Computed values

[SOGGA] HfPd6In (space group #123), neutral antisite indium on the palladium sublattice (next to 4 In and 8 Pd), 32-atom simulation cell, with respect to the elemental phases: defect formation enthalpy ΔHf = -0.2 eV
[GGA-PBEsol] Ag3Cu4 (space group Cm): volume = 14 Å^3/atom
[r2SCAN+SOC] RuPtNi2Al4 (space group P4/mmm), Ag substituting for Pt, 1 in 4: average DOS within approximately ±0.4 eV of the Fermi level = 0.380 states/eV per atom
[WC] ZrRhAu (space group I4mm) (remark: doubtful: it includes the strain energy of another functional's geometry): enthalpy of formation = -0.7 eV/atom
[HSE06+D3] orthorhombic SiS2 (space group Ibam): theoretical largest gap near EF = 4.139 eV, theoretical electronic gap between occupied and empty levels = 4.139 eV
[r²SCAN] Hf3GaN (space group Cmcm), (110) surface, 9.5 Å film: work function φ = 3.5 eV
[HISS] SrRu2IrGa4 (space group #166), neutral iridium vacancy, simulation box of 32 atoms: average DOS within approximately ±0.4 eV of the Fermi level = 0.393 states/eV per atom
[HSE] ZrIrSi (space group #62): average DOS within approximately ±0.4 eV of the Fermi level = 0.424 states/eV per atom
[MS-PBEl] RbWCl6 (space group #166), (11-20) facet, 14.2 Å thick film (remark: doubtful: it includes the strain energy of another functional's geometry): surface energy σ = 0.0 J m-2
[r²SCAN] YAuSi (space group #187), (11-20) facet, 10.7 Å thick film: work function φ = 4.2 eV
[GGA-PBEsol] MnFe4Al3 (space group P4/mmm), (110) surface, 6.0 Å film: work function φ = 4.8 eV
[r²SCAN] YAlGeO5 (space group #55), aluminum-site indium, 1 in every 4 substituted (remark: doubtful): substitution energy E_sub = 5.1 eV
[SCAN+rVV10] LaCoAl (space group #14), (010) facet, 8.8 Å thick film: average DOS within approximately ±0.2 eV of the Fermi level = 0.654 states/eV per atom
[HSE] Hf4NbMoC4N2 (space group C2): enthalpy of formation = -0.9 eV/atom
[HSE] CuGaGe3 (space group P3121): theoretical band gap = 0.0 eV
[HSE] IrPt8 (space group #139), (001) facet, 5.8 Å thick film: theoretical band gap = 0.0 eV
[HISS] ZrRu2Ge2 (space group I4/mmm): volume = 16 Å^3/atom
[r2SCAN+rVV10] W2RuNi (space group #139), (100) facet, 3.8 Å thick film: theoretical band gap = 0.0 eV
[GGA-PBEsol] Sr3Pt4Ga7 (space group P-1), Zn substituting for Pt (5-fold site), 1 in 8: cell length a = 4.371 angstrom, b lattice parameter = 8.258 angstrom, lattice parameter c = 8.541 angstrom, doped-site bond distance d_avg, averaged over the 5 nearest neighbours = 2.652 angstrom, lattice volume change on a per-atom basis = 0.344 %
[LDA+U+SOC] PuCl3 (space group #176), (0001) facet, 8.3 Å thick film: maximum local spin moment = 4.643 μ_B, magnitude of the largest atomic orbital magnetic moment = 3.819 μ_B
[HSE] Nb2Sb12Te21 (space group R-3), far pair (remark: doubtful): theoretical largest gap near EF = 0.642 eV, theoretical electronic gap between occupied and empty levels = 0.642 eV
[r2SCAN+rVV10] Cu2ZnSnS4 (space group #121), zinc-site lead, 1 in every 4 substituted: substitution energy E_sub = 1.9 eV
[LDA] Ca2CdI6 (space group #162), sheet, layer number N = 1 (remark: doubtful: it includes the strain energy of another functional's geometry): enthalpy of formation = -1.7 eV/atom
[vdW-DF-cx] Ga3Al4As6Sb (space group #44), neutral gallium vacancy (site 2 of 3), simulation box of 28 atoms (remark: doubtful): M_tot per cell = 0.002 μ_B, maximum local spin moment = 0.000 μ_B